First-principles data

(0001) surface of β-Si3N4 covered by 6.0 NH2 and 6.0 NH per nm², reaction N-H* + HfCl4 → N-HfCl3* + HCl (first ligand exchange), 1.50 nm² cell by HSE06-D3(BJ)//r2SCAN+rVV10 (remark: not checked against measurements) => reaction energy from separated reactants to separated products -0.41 eV, ΔE_rxn from the separated reactants to the separated products, at the most favourable site found -1.01 eV, E(adsorbed products) − E(separated reactants), before desorption -0.86 eV, product desorption energy 0.45 eV
the reaction Ni(CO)4* → Ni(CO)3* + CO* on Ni/Si-terminated NiSi(111) by r2SCAN+rVV10//rev-vdW-DF2 (remark: this method puts whole depositions too far uphill) => ΔEr (each adsorbed species calculated separately) -0.64 eV
the reaction cyclo[CCCH2CHCCHCH2CH]* + O* → cyclo[CCCH2CHCCCH2CH]* + OH* on Ir(111) by r2SCAN+rVV10//rev-vdW-DF2 (remark: not checked against measurements) => ΔEr (each adsorbed species calculated separately) 0.07 eV
the reaction NH3* + F* → NH2* + HF* on Co(0001) by RPBE//rev-vdW-DF2 (remark: not checked against measurements) => ΔEr (each adsorbed species calculated separately) 0.66 eV
α-cristobalite SiO2(101) surface with 4.9 single silanol groups/nm², reaction O-Si(OEt)3* + H → O-Si(OEt)2(OCHMe)* + H2 (hydrogen abstraction by a radical; following O-H* + Si(OEt)4 → O-Si(OEt)3* + EtOH; the grafted Si is bonded to one O of the surface), 1.63 nm² cell by r2SCAN+rVV10 (remark: not checked against measurements) => reaction energy from separated reactants to separated products -0.37 eV, energy of reaction with all products still adsorbed, relative to the isolated reactants -0.41 eV, gaseous product desorption energy 0.04 eV
reaction Al(hfac)* → Al* + hfac* on Rh(111), hfac: hexafluoroacetylacetonate by r2SCAN+rVV10//rev-vdW-DF2 (remark: this method puts whole depositions too far uphill; the slab's lower magnetic state isn't used) => ΔEr (each adsorbed species calculated separately) 1.25 eV
dissociation of cyclo[C(CH2CH3)CH2CH2CH2CH]* into cyclo[C(CH2CH3)CH2CH2CHCH]* and H* on the Ni-terminated (100) slab of δ-Ni2Si (b < a < c) by rev-vdW-DF2 (remark: not checked against measurements) => ΔEr (each adsorbed species calculated separately) 0.37 eV
Si0.5Ge0.5(100), with OH on each dimer's Si and H on its Ge, on alternate sides of the row, reaction Ge-H* + SiMe3(NMe2) → Ge-SiMe3* + HNMe2 (SiMe3(NMe2) = (dimethylamino)trimethylsilane), 1.22 nm² cell by optB88-vdW//r2SCAN+rVV10 (remark: not checked against measurements; one random arrangement of the alloy) => reaction energy from the separated reactants to the adsorbed products -0.95 eV, reaction energy from the separated reactants to the separated products -0.10 eV, by-product desorption energy 0.85 eV